Simulation summary

Formula; Space group; System; Functional; Remark; Result
HfC; Fm-3m, #225; vacancy-mediated silicon diffusion, on the Hf sublattice, in a pair with one Hf vacancy; r²SCAN; -; "QTAIM charge of Si in the ground-state configuration 2.77 e; magnetic moment of the silicon atom in the minimum-energy configuration 0 μ_B; defect relaxation volume in the ground state 3.4 Å3; shortest Si-C distance in the lowest-energy state 1.81 angstrom"
six-coordinate site of α-AlF3(01-12); -; ligand transfer F* + SiBr4 → Br* + SiFBr3, which hands Br to a top Al atom (originally bonded to 6 F), 1.92 nm² supercell; HSE06-D3(BJ)//r²SCAN+rVV10; not checked against measurements; "binding energy of the reactant on the surface before reaction (negative if bound) -0.66 eV; reaction energy from the separated reactants to the separated products -0.17 eV; reaction energy to the adsorbed products, referenced to the separated reactants, excluding desorption -0.77 eV; energy to desorb the gaseous product 0.60 eV"
Nb2N; P-31m, #162; Si_i diffusion; optB86b-vdW on r²SCAN geometries; not checked against measurements; ΔE (true interstitial − most stable form, on a host atom's site) 0.60 eV
C; Fd-3m, #227; O interstitial at the 90° Shockley partial dislocation, Burgers vector 1/6⟨112⟩, line along ⟨110⟩, glide plane (111), core structure: glide set, with the double-period reconstruction, one defect per 10.1 Å of line; r²SCAN; -; "shortest bond length of O at the dislocation core in the 0 charge state 1.31 angstrom; Loewdin partial charge of the oxygen atom at the dislocation core, for overall defect charge 0 -0.32 e; distance from the dislocation core center to the most stable site, q = 0 1.5 angstrom; excess Voronoi cell volume in the defect-free core at its preferred segregation site (charge state 0) 7.6 %"
N vacancy with 2 F atoms added near the interface between Al2O3 and GaN(0001); -; 1.5 Å deep in GaN, interface 1, Ga-face (0001) GaN/Al2O3; HISS; "one site in one model; the defect moves or rebonds away from this site; includes a wider rearrangement of the stack; a lower state of another sort isn't counted; not checked against measurements"; binding energy of 2 F atoms with respect to free atoms, positive for bound, Fermi level at the GaN valence-band edge 4.79 eV
TaB2; P6/mmm, #191; Cr_i diffusion; r²SCAN; -; "Q_B(Cr, TS) from Bader charge analysis 0.26 e; transition-state chromium magnetic moment 0 μ_B; relaxation volume at the saddle point 19.6 Å3; shortest Cr-Ta interatomic distance at the saddle point 1.99 angstrom; shortest Cr-B interatomic distance at the saddle point 2.03 angstrom"
gaseous Zr(NMe2)3(OSiH3)⁻; -; doublet, anion of: tris(dimethylamido)(siloxo)zirconium; ωB97X-D3(BJ); the ion is at best metastable; zero-point energy E_ZP 7.362 eV
quartz (SiO2); P3221, #154; silicon-site hafnium adjacent to oxygen-site nitrogen, q = +2, S = 1/2, approximately C1 symmetry; PBEsol on HSE06 geometries; -; "sum of Hf atomic spin populations 0.01 electrons; sum of N atomic spin populations 0.55 electrons; sum of O atomic spin populations 0.42 electrons; sum of Si atomic spin populations 0.02 electrons"
hydrolytic cleavage of the silicon–carbon bond of the low-k organosilicate model compound Si(OH)3-CH3 by H3O⁺ in aqueous acid; -; 1 further explicit water, etchant at 1 mol/L, an alternative to the lowest path found, direct path with no adduct; ωB97M-V/C-PCM//B3LYP-D4; "this method missed its lab check; with so few waters the barrier may be far off"; largest free energy barrier at 25 °C measured from the reactants or any preceding minimum 157.0 kJ mol⁻¹
m-HfO2(001) on a-SiO2; -; "Si atom (bonded to 4 O at 1.59 to 1.71 Å; 2.3 Å from the defect's centre; 1.5 Å into the amorphous SiO2 from the interface) at interstitial H (charge +1; 3.3 Å into the amorphous SiO2 from the interface) in a stack"; HSE06 ΔSCF; "atoms' shifts narrowly missed their lab check; one small model of the interface; the frozen core made Si's shifts 12% too large in test molecules"; Si 2p binding energy shift relative to the average inside the defect-free amorphous SiO2 0.92 eV
As dangling bond backed by one each of Al, Ga and In, with an S atom added, near the interface of Al2O3 on As-terminated In0.5Ga0.5As(001); -; in the In0.5Ga0.5As layer, 0.8 Å from its lower arsenic-terminated (001) boundary with Al2O3 (interface 2); HISS; "one site in one model; the defect moves or rebonds away from this site; the site was built around H, so may be tight; a lower structure may be missing; the passivant also bonds to other atoms; a nearby site is lower; a lower state of another sort isn't counted; not checked against measurements"; "passivation reaction energy (negative if exothermic) exchanging atoms with orthorhombic S8 (Fermi level at mid-gap of In0.5Ga0.5As) -0.66 eV; passivation reaction energy (negative if exothermic) from H2S, releasing H2 (Fermi level at mid-gap of In0.5Ga0.5As) -0.16 eV"
hydroxylated α-Al2O3(0001) surface with 15.3 bridging OH groups per nm²; -; "C atom (in a molecule with no bond to the surface; bonded to 2 H, O and C; one of 3 alike) of intact adsorbed (3-aminopropyl)triethoxysilane, at a coverage of 0.73/nm²"; PBEsol ΔSCF on r²SCAN+rVV10 geometries; its lab check passed, but had no case like this; C 1s core ionization energy (relative to the vacuum level of the surface with no adsorbate, calibrated using one experimental peak) 291.31 eV
clean (110) surface of RuAl; -; C atom (bonded to H, 2 C and Co, and to Ru of the surface) of intact adsorbed CoCp2, at a coverage of 1.00/nm²; RPBE ΔSCF on r²SCAN+rVV10 geometries; "not checked against measurements; partly dissociated, with a bond stretched by over 18%; may be in another magnetic state; at best metastable, as a reacted form is lower"; XPS chemical shift of C 1s vs. C bonded to 4 H in CH4(g) (adsorbate-free surface work function added) -2.06 eV
surface reaction SiI2N(C(CH3)(NCH3))(CH3)(ads) → SiIN(C(CH3)(NCH3))(CH3)(ads) + I(ads) on CoSi2(110) (Co/Si termination); -; -; harmonic transition-state theory on RPBE//rev-vdW-DF2; -; "base-10 logarithm of the forward reaction rate constant in s⁻¹ at 200 °C 8.6; base-10 logarithm of the forward reaction rate constant in s⁻¹ at 300 °C 9.3; base-10 logarithm of the forward reaction rate constant in s⁻¹ at 400 °C 9.8; log10 of the reverse reaction rate per site in s⁻¹ at unit coverages and 300 °C 9.2"
a-GeS2; -; one Xe atom, static, min.-energy site, 1 cell, d(center–nearest atom) = 3.11 Å in pristine glass, min. contact d(Xe···Ge) = 3.43 Å; r²SCAN+rVV10; a learned potential made the glass; "maximum guest harmonic frequency in the frozen-host approximation 70 cm⁻¹; 2nd largest harmonic wavenumber of the guest species with the host immobilized 50 cm⁻¹; 3rd highest harmonic frequency from the guest-only partial Hessian 40 cm⁻¹"
the aqueous cleavage of the Si-O bond of SiF3-OSi(OH)3 (a cluster model of SiO2) by acid hydrolysis with H3O⁺; -; 2 further explicit waters, etchant at 1 mol/L, associative path; r²SCAN-D4/SMD//B3LYP-D4; "this method missed its lab check; in ωB97M-V/SMD it lies below a neighboring minimum, so is no barrier from that side; probably too high, as the hydronium must stay beside the bond"; "free energy of the H-transfer transition state TS3 relative to the isolated reactants at 25 °C 52.3 kJ mol⁻¹; Gibbs free energy of the fourth transition state (H transfer) relative to the separated reactants at 25 °C 57.3 kJ mol⁻¹"
3C-GaP; -; gallium-site cadmium adjacent to gallium-site zinc, charge -1, spin 1/2, about Cs symmetry, nucleus: Zn with 4 P at 2.34 to 2.39 Å, part of the defect, 2.36 Å from the atom with the most spin; r²SCAN on HSE06 geometries; -; "⁶⁷Zn quadrupolar coupling constant C_Q 11.9 MHz; spin density integrated over the atom's Voronoi cell 0.026 electrons"
ZrB2; P6/mmm; In on B's site, rich limits set by the pure elements or spontaneous vacancies, ignoring other compounds; optB86b-vdW on r²SCAN geometries; "not checked against measurements; may not be converged with the cell's size"; "defect formation energy of dissolved In, Zr-rich chemical potentials, bulk In reference 5.06 eV; defect formation energy of dissolved In, B-rich chemical potentials, bulk In reference 6.64 eV"
amorphous In-Zn mixed oxide with a molar In-to-Zn ratio of 1:3; -; "H atom (neighbours Zn at 1.58 Å (which has 2 O), Zn at 2.07 Å (5 O); nearest O at 2.47 and 2.55 Å) at an O vacancy holding one H (charge -1; as H on metal; the missing O was bonded to 1 In and 3 Zn; nearest metals Zn at 1.3 Å, In at 2.0 Å, Zn at 2.1 Å, Zn at 2.3 Å and Zn at 3.1 Å)"; HSE06 on r²SCAN geometries; "such values missed their lab check, which had only other elements; a learned potential made the glass; it may ionize in a larger cell; metals trap two of the electrons, and in HSE06 such forms are almost never as stable as charge +1"; "²H QCC (C_Q) 0.059 MHz; electric-field-gradient (EFG) asymmetry η 0.12"
bixbyite Y2O3; -; manganese interstitial defect, ground-state configuration along the migration path; PBEsol; "a rival form or path lies close; the supercell may bias an open shell's anisotropy; not checked against measurements"; "lowest principal value of the elastic dipole tensor for q = +2, E_F = E_VBM (positive = expansive) 8.4 eV; elastic dipole P_mid (intermediate eigenvalue, positive for outward expansion of the crystal), charge +2, E_F = VBM 10.7 eV; highest elastic dipole principal value for the defect with charge +2, Fermi level at the top of the valence band (expansion positive) 13.6 eV"
amorphous In-Ga mixed oxide with a molar In-to-Ga ratio of 1:2; -; "O atom (bonded to 3 In; 3.46 Å from the defect) at an O vacancy (charge 0; the missing O was bonded to 3 Ga; nearest metals Ga at 1.5 Å, In at 2.2 Å, Ga at 2.8 Å, Ga at 2.9 Å and Ga at 3.4 Å)"; LAK on r²SCAN geometries; "such values missed their lab check; a learned potential made the glass"; ¹⁷O NMR quadrupolar coupling parameter C_Q 5.13 MHz
adsorbed SiF4 on a bare β-Si3N4 (0001) surface; -; intact molecule, surface coverage 0.67 nm^-2; ωB97M-V//r²SCAN+rVV10; "not checked against measurements; partly dissociated, with a bond stretched by over 18%; the surface is metastable, as it has a lower form; at best metastable, as a reacted form is lower in r2SCAN+rVV10"; E_slab+ads − E_slab − E_ads,free -0.96 eV
pristine p(2×2)-reconstructed Ge(100) with buckled dimers; -; "C atom (in CH3; bonded to 3 H, and to Ge of the surface) of the adsorbed product of the step AlMe2(OiPr) → AlMe(OiPr)* + Me*, at a coverage of 0.78/nm²"; PBEsol ΔSCF on r²SCAN+rVV10 geometries; "not checked against measurements; the product may have lower forms"; shift in C 1s binding energy from that of C bonded to 3 H and Al in dimethylaluminum isopropoxide (DMAI) vapor -1.04 eV
clean (110) surface of copper; -; "C atom (in CO; bonded to O, and to Cu of the surface) of the adsorbed product of the step CoCp(CO)2 → Co(C5H5)(CO)* + CO*, at a coverage of 0.93/nm²"; r²SCAN on r²SCAN+rVV10 geometries; the product may have lower forms; "atoms-in-molecules (AIM) charge on C in the ground state 0.96 e; Bader atomic charge q(C) in the core-hole final state, hole charge counted 0.26 e; increase in the adsorbate's Bader electron population with the core hole (an overestimate of the charge transfer) 1.14"
amorphous Si2N2O slab with 1.7 NH2/nm², 3.4 OH/nm² and 3.4 NH/nm² on its surface; -; "F atom (in C5HF6O2, which has no bond to the surface; bonded to C; one of 6 alike) of reacted hexafluoroacetylacetone (enol) (split into C5HF6O2 (with no bond to the surface) and H (on N)), at a coverage of 0.85/nm²"; r²SCAN ΔSCF on r²SCAN+rVV10 geometries; "not checked against measurements; one small patch, and a learned potential made the glass; the surface is metastable, as it has a lower form; other products may be lower"; "core-level F 1s binding-energy shift relative to F bonded to C in gaseous Hhfac, a mean over 6 such atoms -1.97 eV; initial-state part of the F 1s shift (relative to F bonded to C in gaseous Hhfac, a mean over 6 such atoms) -1.24 eV; final-state (screening) part of the F 1s shift (relative to F bonded to C in gaseous Hhfac, a mean over 6 such atoms) -0.73 eV"
Ca-Ti co-doped h-BN-like Al0.67Sc0.33N (2.08% Ca, 2.08% Ti of cation sites), constrained to be planar; -; cell and ions relaxed to zero stress, single Al30Sc16TiCaN48 SQS cell; PBEsol; not checked against measurements; "unit-cell dimension a 3.453 angstrom; c 4.281 angstrom"
amorphous In-Ga-Zn oxide (In:Ga:Zn = 2:1:3); -; Zn atom (bonded to 4 O at 1.92 to 2.32 Å), defect-free, quenched sample 6; LAK on r²SCAN geometries; "such values missed their lab check; a learned potential made the glass"; electric quadrupole interaction constant C_Q(⁶⁷Zn) 34.3 MHz
c-In2O3; -; indium-site molybdenum, C2-symmetry In site, charge +2, N↑ − N↓ = 1, free carriers not scattering phonons; r²SCAN + T-matrix and Boltzmann transport; "this method missed its lab check on dopants that give free carriers; the defect's scattering is probably a little low; leaves out scattering by the defect's spin or reorientation"; defect concentration at which κ_latt(300 K) is 10% below its defect-free value 9.9e+19 cm⁻³
Cr adatom at a close-packed Al(100) step; -; -; PBEsol; the same calculation in r2SCAN+rVV10 missed its lab check on barriers; "upper-terrace surface diffusion activation energy, hop mechanism 0.718 eV; E_a for hopping along the step foot 0.373 eV; interlayer hopping barrier E_a, upper step edge → lower terrace 1.052 eV; E_ES (hopping), descent saddle relative to terrace saddle 0.292 eV; step-edge exchange barrier for downward transport, referenced to the adatom at the upper edge 0.205 eV; Schwoebel barrier for exchange at the step edge (descent saddle less terrace saddle) -0.555 eV"
amorphous In-Zn mixed oxide with a molar In-to-Zn ratio of 1:1; -; "O atom (bonded to 2 In and 2 Zn; 3.87 Å from the defect) at an O vacancy with one H 3.4 Å away (charge -1; as H on metal; the missing O was bonded to 3 In and 1 Zn; the metals nearest to the vacant site are Zn at 1.6 Å, In at 1.9 Å, In at 1.9 Å, In at 2.8 Å and In at 3.4 Å)"; LAK on r²SCAN geometries; "such values missed their lab check; a learned potential made the glass; it may ionize in a larger cell; metals trap two of the electrons, and in HSE06 such forms are almost never as stable as charge +1"; ¹⁷O NMR quadrupolar coupling parameter C_Q 3.70 MHz
monoclinic ZrO2; -; germanium interstitial defect, ground-state configuration along the migration path; r²SCAN; "a rival form or path lies close; not checked against measurements"; defect relaxation volume for q = 0 14.5 Å3
Ir(hfac)(CO)2 adsorbed on Ir(211) precovered with 2.2 Si per nm²; -; 1.82 nm² cell, hfac: hexafluoroacetylacetonate; optB88-vdW//rev-vdW-DF2; the same calculation in rev-vdW-DF2 missed its lab check on clean surfaces; chemisorption or physisorption energy (negative if bound) -3.41 eV